DFT results

| Crystal | Space group | Case | Functional | Remark | Result |
|---|---|---|---|---|---|
| amorphous oxide with a metal composition of In:Ga:Zn = 1:3:6 | - | O atom (bonded to 1 Ga and 3 Zn at 1.84 to 2.13 Å), defect-free, melt-quenched sample 1 | LAK on r2SCAN geometries | such values missed their lab check; a learned potential made the glass | electric quadrupole coupling constant C_Q of the O-17 nucleus 2.47 MHz |
| elementary step CH₃C* → CH₃* + C* on the silicon-terminated (011) surface of IrSi (indexed with b < a < c) | - | - | r2SCAN+rVV10//rev-vdW-DF2 | the same calculation in rev-vdW-DF2 missed its lab check | activation barrier relative to the adsorbed reactant 2.08 eV |
| AlN | P63mc | ordered alloy with C on 1 of 8 N sites, wurtzite structure, neutral Al8N7C cell of symmetry Cm, in shear on (10-10) along [-12-10], other stresses relaxed | r²SCAN | the cell distorts with no load, and only one orientation of that was followed | Al-N bond length (most elongated bond of this type) under a shear strain of 17.5% 1.947 Å; Al-N bond length (most elongated bond of this type) under a shear strain of 21% 1.957 Å; Al-N bond length (most elongated bond of this type) under a shear strain of 22.8% 1.961 Å; Al-N bond length (most elongated bond of this type) under a shear strain of 24.5% 1.966 Å |
| GeBrI₂ + Br channel of gas-phase GeBr₂I₂ dissociation | - | - | B2GP-PLYP-D3(BJ)//ωB97X-D3(BJ) | not checked against measurements | BDE(0 K) 2.97 eV |
| gas-phase dissociation TeH(NHMe)⁺ → TeH + NHMe⁺ (rearranged) | - | - | ωB97M-V//ωB97X-D3(BJ) | not checked against measurements | ΔE_diss(0 K) -0.02 eV |
| monoclinic HfO₂ | - | hydrogen at an interstitial site complexed with nitrogen on the oxygen site (Hᵢ–N_O), C1-symmetric defect at the 3-fold O site, q = +2 | r²SCAN | - | length of the defect's H-N bond 1.020 Å; H···O distance from the defect H atom to the nearest acceptor it points toward 2.118 Å; total spin magnetic moment 0 μB |
| TlTe | I4/mcm, No. 140 | crystal structure from r2SCAN | LAK + Boltzmann transport with a constant mean free path | the same calculation in r2SCAN missed its lab check; without dispersion, so weakly bound layers or chains may lie too far apart; so anisotropic that a polycrystal's value can lie far from the mean | Hall carrier concentration n_H at 295 K (from the magnitude of the mean R_H) 0.227 ×10²² cm⁻³; carrier Hall mobility normalised to a mean free path of 1 nm at 295 K 4.87 cm2/V·s |
| wurtzite-type Al₀.₆₇Sc₀.₃₃N with boron substituted on 12.5% of the cation sites | - | zero stress, one Al₂₆Sc₁₆B₆N₄₈ SQS supercell, best unconstrained minimum-energy path found for switching 48 f.u. | HSE06 on r2SCAN+rVV10 geometries | - | calculated energy band gap (at the transition state) 3.66 eV |
| gas-phase reaction Mo(MeCp)(CO)(NO) + HOSiH2OSiH2OH → MoH(OSiH2OSiH2OH)(MeCp)(CO)(NO) | - | second reactant: a molecular model of a pair of neighbouring silanols; surface modeled: silica | ωB97X-D3(BJ) | - | Hirshfeld partial charge on Mo in the reaction product 0.53 e |
| bare Mo(110) | - | reaction [C4H7O]* + Mo(CO)6 → [C4H7O]Mo(CO)5* + CO at a full inhibitor layer of butanal (bound by butanal → C4H7O* + ½ H2; 5.9 per nm²), less one molecule per cell,, 1.54 nm² cell | optB88-vdW//r2SCAN+rVV10 | not checked against measurements; a higher saddle may lie on the way; an unconfirmed saddle | E_TS relative to the separated reactants 2.01 eV; E_TS − E_IS, with the adsorbed state as initial state (IS) 2.56 eV |
| clean ruthenium (0001) surface | - | full inhibitor layer of iodoethane (bound by EtI → C2H4* + I* + ½ H2), surface cell area 1.57 nm², 2.5 molecules nm⁻² | r2SCAN+rVV10 | this method missed its lab check on layers' densities and losses; the first product reacted further | mean energy of reaction per molecule -3.12 eV; ΔE for re-adding the most weakly bound molecule to the layer -3.11 eV |
| Ir(111) surface with a 1/4 ML (2×2) oxygen overlayer in fcc hollow sites | - | surface Ir atom (bonded to H and 9 Ir; 1.2 Å below the adsorbate-free surface's top heavy atom) beside reacted PH3 (split into HP (on Ir and O), OH (with O from the slab, with no bond to the surface) and H (on Ir)), coverage = 0.98/nm2 | r2SCAN ΔSCF on r2SCAN+rVV10 geometries | its lab check passed, but had no case like this; other products may be lower | Ir 4f7/2 core-level binding energy (CLBE, Fermi-level reference, aligned to one measured peak) 60.19 eV; Ir 4f7/2 CLS relative to the substrate component -0.62 eV; initial-state contribution to the Ir 4f7/2 core-level shift relative to the substrate peak -0.65 eV; screening component of the substrate-referenced iridium 4f7/2 binding-energy shift 0.03 eV |